DFT results

compound, case, method, remark, result
"a-SiO₂ surface, OH coverage 4.1 nm⁻²", "etch step (*O)2Si(OH)2 + HF(g) → (*O)2SiF(OH) + H2O(g) (HF replacing OH), initial Si site coordination: 4 O at 1.60/1.63/1.64/1.64 Å, A_cell = 1.45 nm²", r²SCAN+rVV10, "one patch of a glass that a learned potential made; one site of one small amorphous model; the surface is metastable, as it has a lower form", Bader charge of the reacting Si atom at the transition state 3.34 e; Bader charge of the reacting O atom at the transition state -1.41 e; Bader charge of the reacting F atom at the transition state -0.80 e; Bader charge of the reacting H atom at the transition state 0.69 e
a-Si₃N₄ with 4.3 NH₂/nm² and 4.3 NH/nm², "reaction hexyne → C6H10* (in which the surface's Si-N bond parts; hexyne = 3-hexyne), 1.16 nm² surface unit cell", r²SCAN+rVV10, one patch of a glass that a learned potential made; the reference surface relaxed to a lower form; the slab has a lower form; the surface rearranged as it relaxed, Bader charge of the reacting Si atom at the transition state 3.12 e; Bader charge of the reacting N atom at the transition state -1.83 e